Compound & Symmetry & Case & Method & Remark & Result \\
\hline
amorphous SiO2 with 4.1 OH per nm² & - & band of the symmetric C-H stretch of CH3 bonded to O (the lower in wavenumber of 2 such; one mode per cell) at the reacting site after the step O-H* + O-Hf(OMe)3* → (O)2Hf(OMe)2* + MeOH (earlier: Hf(OMe)4 monomer binds at O-H and loses OMe as MeOH), 1.5 nm² cell & PBEsol & not checked against measurements; one small patch, and a learned potential made the glass; the product may have lower forms; rough, from few k-points & per-cell infrared absorption intensity summed over x and y in the surface plane 92 km/mol \\
O vacancy with added F near the Al$_2$O$_3$/Ga-terminated GaAs(001) interface & - & 0.1 Å into the amorphous Al2O3 from interface 1, the upper cation-terminated (001) face of GaAs against Al2O3 & TASK & one site in one model; a metastable level in HSE06; the same calculation in HSE06 missed its lab check & thermodynamic charge transition level ε(0/-1) referenced to the GaAs valence band maximum 0.32 eV \\
MoCl$_5$ adsorbed on chlorinated rutile TiO$_2$(110) with 2.6 terminal and 2.6 bridging Cl per nm² & - & coverage 0.87 per nm², intact & r²SCAN+rVV10 & not checked against measurements; depends on the slab's thickness & E$_{ads}$ (negative for stable adsorption) -1.09 eV \\
monoclinic HfO2 & P21/c & Ba on Hf's site next to a vacancy of O, on the O site with 3 Hf neighbours at a mean 2.08 Å, net spin 1 μB at charge -1 and 0 μB at charge -2 & r2SCAN & - & mass-weighted structural difference ΔQ = (Σ m$_i$ ΔR_i²)^½ between charge states -1 and -2 2.78 amu^½ Å; ΔR$_{max}$ between charge states -1 and -2 0.16 angstrom \\
low-density non-crystalline InGaZnO$_4$ (mass density 5.24 g/cm³) & - & In atom (neighbours O at 2.09, 2.10, 2.11, 2.24 and 2.42 Å; nearest metal Ga at 3.05 Å; 3.4 Å from the defect) at interstitial H (charge +1; as a hydroxyl; nearest metals Zn at 2.4 Å, Zn at 2.4 Å, Zn at 2.7 Å, In at 2.8 Å and Ga at 2.9 Å) & HSE06 ΔSCF on r²SCAN geometries & not checked against measurements; a learned potential made the glass; includes a lasting rearrangement of the glass; without the cell's charged background, about 0.2 eV higher per unit of positive charge & In 3d binding energy relative to the average for indium in the defect-free film 0.37 eV \\
one platinum atom adsorbed on a 1T-phase ZrS$_2$ monolayer & - & - & rev-vdW-DF2 & the same calculation in r2SCAN+rVV10 missed its lab check on metal adatoms & E$_b$ of the adatom relative to the free atom (negative = bound) -4.950 eV \\
gas-phase dissociative electron attachment e⁻ + Co(CO)(NO)(py) → Co(CO)(py) + NO⁻ & - & py: pyridine & PBE0-D3(BJ)//ωB97X-D3(BJ) & not checked against measurements & 0 K thermochemical limit for the reaction 1.61 eV \\
an O vacancy with added F near the interface of orthorhombic HfO2(100) on amorphous SiO2 & - & 0.3 Å into the orthorhombic HfO2 from interface 1 & r2SCAN & one site in one model; not checked against measurements & ΔE$_{pass}$ vs. F$_2$ molecules (exothermic < 0), E$_F$ at midgap of o-HfO$_2$ -4.94 eV; passivation reaction energy (negative if exothermic) from HF, releasing 1/2 H2 (Fermi level at mid-gap of orthorhombic HfO2) -2.12 eV \\
cadmium telluride & - & F substituting for Te, net spin 1 μB at charge 0 and 0 μB at charge -1 & HISS & one charge is never the lowest (negative U); it has rearranged away from the named sites; such values missed their lab check & vertical optical transition energy for electron ionization at q = -1 1.30 eV; vertical luminescence energy for valence-band hole capture, initial defect charge -1 0.54 eV \\
α-Al2O3 & R-3c & Ga on Al's site next to Si on Al's site, charge -1, C3 symmetry, atom: the defect's Si, with 6 O as neighbours & PBEsol at r²SCAN's lattice & - & Einstein frequency along the stiffest axis (all other atoms fixed) 522 1/cm \\
Ni(iPr-amd)2* → Ni(CH$_3$CH(CH$_3$)NC(CH$_3$)NC(CH$_3$)CH$_3$)(iPr-amd)* + H* on Al/Ni-terminated NiAl(110) precovered with 4.9 C$_2$H$_5$ per nm² & - & 1.64 nm² cell, iPr-amd: N,N'-diisopropylacetamidinate & rev-vdW-DF2 & this method missed its lab check on clean surfaces' barriers; the barrier may be too high, as the path starts above the reactants' lowest state; the clean surface was searched harder than the layer; it binds differently on the clean surface & change in apparent activation energy relative to the clean surface, both measured from the gas phase 1.63 eV \\
ZrC & Fm-3m & Sb migration by the vacancy mechanism, on Zr's site, paired with a vacancy of Zr & r2SCAN & - & QTAIM charge of Sb in the ground-state configuration 0.73 e; m_Sb, lowest-energy state 0 μ_B; relaxation volume Ω$_{rel}$ of the lowest-energy state -2.0 Å^3; shortest Sb–C interatomic distance in the most stable configuration 2.30 angstrom \\